According to r2SCAN, the C54 TiSi₂ (131) twin boundary with Zn substituting for Si (solute coverage 2.74 nm⁻², axes a < b < c) has a minimum Zn–Si separation of 2.46 Å, a minimum Zn–Ti separation of 2.47 Å, a Q_Bader of solute Zn of -0.33 e and a normal expansion relative to the clean grain boundary of -0.06 Å.